{"compound": "tetragonal scandium telluride (Sc5Te4)", "space_group": "I4/m", "system": "(110) facet, terminated by Te over Sc", "method": "r2SCAN+rVV10", "specific surface energy [J/m2]": 0.50}
{"compound": "triclinic Tl3SbS4", "space_group": "P-1", "system": "(010) facet, terminated by Tl over S", "method": "r2SCAN+rVV10", "specific surface energy [J/m2]": 0.26}
{"compound": "monoclinic yttrium platinum sulfide (Y6PtS5)", "space_group": "C2/m", "system": "(10-1) facet, terminated by Y6PtS5 over Y6PtS5", "method": "DFT-r2SCAN", "specific surface energy [J/m2]": 0.81}
{"compound": "geikielite (magnesium metatitanate)", "space_group": "R-3", "system": "(10-14) facet, terminated by O over 2 O", "method": "DFT-r2SCAN", "specific surface energy [J/m2]": 1.16}
{"compound": "defect chalcopyrite zinc gallium telluride", "space_group": "I-4", "system": "(100) facet, terminated by 2 Te over ZnGa2", "method": "r2SCAN+rVV10", "specific surface energy [J/m2]": 0.55}
{"compound": "orthorhombic barium germanide (Ba2Ge)", "space_group": "Pnma", "system": "(010) facet, terminated by Ba2Ge over Ba2Ge", "method": "DFT-r2SCAN", "specific surface energy [J/m2]": 0.52}
{"compound": "Zn4P6N12S", "space_group": "I-43m", "system": "(110) surface, ending in half a plane of P over 2 N", "method": "DFT-r2SCAN", "specific surface energy [J/m2]": 2.92}
{"compound": "orthorhombic VCoNiRh intermetallic", "space_group": "Pmmm", "system": "(111) facet, terminated by VCoNiRh over VCoNiRh", "method": "DFT-r2SCAN", "specific surface energy [J/m2]": 2.32}
{"compound": "cubic magnesium orthosilicate", "space_group": "Fd-3m", "system": "(100) facet, terminated by half a plane of Mg2O4 over Si, Mg2O4 and Si", "method": "DFT-r2SCAN", "specific surface energy [J/m2]": 1.61}
{"compound": "eta-diiron carbide", "system": "(010) facet, terminated by Fe over C", "method": "DFT-r2SCAN", "specific surface energy [J/m2]": 2.50}
{"compound": "tetragonal strontium hafnium oxide (Sr4Hf3O10)", "space_group": "I4/mmm", "system": "(001) facet, terminated by O over Sr", "method": "DFT-r2SCAN", "specific surface energy [J/m2]": 0.92}
{"compound": "wurtzite-stannite copper cadmium germanium sulfide", "system": "(010) facet, terminated by 2 S over 2 Cu", "method": "DFT-r2SCAN", "specific surface energy [J/m2]": 0.24}
{"compound": "monoclinic CsSb2F7", "space_group": "C2/c", "system": "(010) facet, terminated by 2 F over F", "method": "DFT-r2SCAN", "specific surface energy [J/m2]": 0.15}
{"compound": "orthorhombic LiGaSiO4", "space_group": "Pna2_1", "system": "(210) facet, terminated by O over GaO", "method": "DFT-r2SCAN", "specific surface energy [J/m2]": 0.97}
{"compound": "orthorhombic Co5Ga6 intermetallic", "space_group": "Immm", "system": "(011) facet, terminated by Ga over Co and Ga", "method": "DFT-r2SCAN", "specific surface energy [J/m2]": 1.69}
{"compound": "tetragonal zinc beryllium sulfide (Zn3BeS4)", "space_group": "I-42m", "system": "(001) facet, terminated by half a plane of Zn over 2 S", "method": "DFT-r2SCAN", "specific surface energy [J/m2]": 0.90}
{"compound": "CaB2O4", "space_group": "Pbcn", "system": "(001) surface, ending in O over B", "method": "DFT-r2SCAN", "specific surface energy [J/m2]": 0.44}
{"compound": "tetragonal ytterbium orthophosphate", "space_group": "I4_1/amd", "system": "(101) facet, terminated by Yb over 2 O", "method": "DFT-r2SCAN", "specific surface energy [J/m2]": 1.26}
{"compound": "trigonal bismuth iron iridium oxide (BiFeIrO6)", "space_group": "P-31c", "system": "(10-12) facet, terminated by O over O, O and O", "method": "DFT-r2SCAN", "specific surface energy [J/m2]": 0.69}
{"compound": "monoclinic MgSi16O32", "space_group": "P2/m", "system": "(110) facet, terminated by Si (out of Si2O3) over SiO3 (out of Si2O3) and O", "method": "DFT-r2SCAN", "specific surface energy [J/m2]": 1.39}
{"compound": "hexagonal Sr3Co(CN)3", "space_group": "P6_3/m", "system": "(10-10) facet, terminated by N over Sr", "method": "DFT-r2SCAN", "specific surface energy [J/m2]": 0.61}
{"compound": "orthorhombic SbP2O6", "space_group": "Cmcm", "system": "(111) facet, terminated by half a plane of O over PO", "method": "DFT-r2SCAN", "specific surface energy [J/m2]": 0.27}
{"compound": "CPO-27-Cu (C8H2Cu2O6)", "system": "(02-21) facet, terminated by O over 2 O (out of HCO2), HC (out of HCO2) and Cu", "method": "r2SCAN+rVV10", "specific surface energy [J/m2]": 0.31}
{"compound": "orthorhombic titanium zinc oxide (Ti3ZnO)", "space_group": "Cmcm", "system": "(130) facet, terminated by Zn over 3 Ti", "method": "DFT-r2SCAN", "specific surface energy [J/m2]": 1.83}